First-principles data

| Compound | System | Method | Remark | Result |
|---|---|---|---|---|
| layered hexagonal phase of GaN with a scandium cation fraction of 8.33%, constrained to stay flat | fully relaxed, single Ga44Sc4N48 SQS | r2SCAN+rVV10 | - | effective CN of Ga 3.6; mean bond distance of Ga to its bonded neighbours 1.951 angstrom; effective CN of Sc 4.5; mean bond distance of Sc to its bonded neighbours 2.105 angstrom; effective CN of N 3.6; mean bond distance of N to its bonded neighbours 1.961 angstrom |
| Ga-doped rutile TiO2 with 1 Ga replacing Ti and 1 interstitial Li per 8 formula units | most stable of the configurations tested, unstressed P-1 structure | r2SCAN+rVV10 | not checked against measurements | effective coordination number (ECN) of gallium 5.9; largest Ga displacement magnitude u_max from ideal positions 0.00 angstrom; largest O displacement magnitude u_max from ideal positions 0.17 angstrom; average Li–ligand bond length 1.938 angstrom; length of the shortest bond to any lithium atom 1.819 angstrom; effective coordination number (ECN) of lithium 5.2 |
| antipolar orthorhombic Hf0.5Zr0.5O2 (Pbca) with 6.25 cat.% Y, 6.25 cat.% Ga and charge-compensating oxygen vacancies (3.12% of O sites) | fully relaxed, single Hf14Zr14Y2Ga2O62 SQS | r2SCAN+rVV10 | - | effective CN of Ga 5.3; mean bond distance of Ga to its bonded neighbours 1.987 angstrom; effective CN of O 3.3; mean bond distance of O to its bonded neighbours 2.126 angstrom |
| zb-GaN:Y with Y on 50% of cation sites | fully relaxed, single Ga24Y24N48 SQS | r2SCAN+rVV10 | - | effective CN of Ga 4.0; mean bond distance of Ga to its bonded neighbours 1.990 angstrom; effective CN of Y 4.0; mean bond distance of Y to its bonded neighbours 2.237 angstrom; effective CN of N 3.6; mean bond distance of N to its bonded neighbours 2.075 angstrom |
| Ga-doped antipolar orthorhombic Pbca Hf0.5Zr0.5O2 with 6.25% Ga on the cation sites and 1.56% charge-compensating O vacancies on the O sites | Hf15Zr15Ga2O63 SQS supercell, one configuration, matched to the polar phase's (001) plane at +3% biaxial strain, own lowest-energy orientation | r2SCAN+rVV10 | - | effective CN of Ga 4.8; mean bond distance of Ga to its bonded neighbours 1.989 angstrom; effective CN of Hf 6.8; mean bond distance of Hf to its bonded neighbours 2.152 angstrom; effective CN of Zr 6.6; mean bond distance of Zr to its bonded neighbours 2.160 angstrom |
| layered hexagonal phase of GaN with a lanthanum cation fraction of 8.33%, constrained to stay flat | in-plane lattice fixed to that of wurtzite (0001) at -2% biaxial strain, one Ga44La4N48 special quasirandom structure | r2SCAN+rVV10 | - | effective CN of Ga 3.2; mean bond distance of Ga to its bonded neighbours 1.864 angstrom; effective CN of La 3.5; mean bond distance of La to its bonded neighbours 2.312 angstrom; effective CN of N 3.0; mean bond distance of N to its bonded neighbours 1.864 angstrom |
| Gd-doped wurtzite Ga0.75Sc0.25N with Gd on 8.33% of cation sites | fully relaxed, single Ga32Sc12Gd4N48 SQS | r2SCAN+rVV10 | - | effective CN of Ga 4.0; mean bond distance of Ga to its bonded neighbours 1.963 angstrom; effective CN of Gd 4.0; mean bond distance of Gd to its bonded neighbours 2.239 angstrom; effective CN of Sc 4.0; mean bond distance of Sc to its bonded neighbours 2.086 angstrom |
| zb-Ga0.75Sc0.25N:Gd with Gd on 4.17% of cation sites | fully relaxed, single Ga34Sc12Gd2N48 SQS | r2SCAN+rVV10 | - | effective CN of Ga 4.0; mean bond distance of Ga to its bonded neighbours 1.963 angstrom; effective CN of Sc 4.0; mean bond distance of Sc to its bonded neighbours 2.073 angstrom; effective CN of Gd 4.0; mean bond distance of Gd to its bonded neighbours 2.227 angstrom |
| zb-GaN:In with In on 41.7% of cation sites | fully relaxed, single Ga28In20N48 SQS | r2SCAN+rVV10 | - | effective CN of Ga 4.0; mean bond distance of Ga to its bonded neighbours 1.962 angstrom; effective CN of In 4.0; mean bond distance of In to its bonded neighbours 2.138 angstrom; effective CN of N 3.8; mean bond distance of N to its bonded neighbours 2.015 angstrom |
| wurtzite GaN with Sc on 41.7% of the cation sites | (0001) film at -2% biaxial strain, one quasi-random Ga28Sc20N48 cell | r2SCAN+rVV10 | - | effective CN of Ga 4.0; mean bond distance of Ga to its bonded neighbours 1.951 angstrom; effective CN of Sc 4.0; mean bond distance of Sc to its bonded neighbours 2.063 angstrom; effective CN of N 3.9; mean bond distance of N to its bonded neighbours 1.990 angstrom |
| wz-GaN:Be,Si with 8.33% Be and 8.33% Si as percentages of all cation sites | fully relaxed, single Ga40Be4Si4N48 SQS | r2SCAN+rVV10 | - | effective CN of Ga 3.9; mean bond distance of Ga to its bonded neighbours 1.936 angstrom; effective CN of Be 3.9; mean bond distance of Be to its bonded neighbours 1.801 angstrom; effective CN of Si 4.0; mean bond distance of Si to its bonded neighbours 1.776 angstrom |
| wurtzite Ga0.75Sc0.25N with compensating vacancies on 2.08% of the cation sites and compensating vacancies on 2.08% of the N sites | stress-free, one quasi-random Ga35Sc12N47 cell | r2SCAN+rVV10 | - | effective CN of Ga 3.9; mean bond distance of Ga to its bonded neighbours 1.950 angstrom; effective CN of Sc 3.9; mean bond distance of Sc to its bonded neighbours 2.075 angstrom; effective CN of N 3.8; mean bond distance of N to its bonded neighbours 1.974 angstrom |